HSE gives NaMg2AlSeS3 in Cm, monoclinic a CBM effective mass of 0.27 m_0. rVV10 predicts that Ga3N2P in R32, rhombohedral (cell parameters taken from Ga3N2As) has a CBM effective mass of 0.21 m_0. HSE06+D3 gives H5NCl2 in Imm2, orthorhombic a CBM effective mass of 0.46 m_0. r2SCAN+D3(BJ)-ATM predicts that C16H4Cl4N4 in P-1, triclinic (remark: doubtful) has a CBM effective mass of 5.38 m_0.